First-principles data

compound & space group & functional & remark & result \\
\hline
double perovskite La₂CoRuO₆ & - & PW91 & - & density of states within about 0.4 eV of the Fermi energy 0.558 states/eV per atom; spin polarisation near the Fermi level -84.54 %; largest on-site spin moment 2.526 μB \\
monoclinic Fe₄Ni & #12 & MACE-MPA-0 (machine-learned potential) & without LO-TO splitting & top zone-centre optical mode 248 cm⁻¹ \\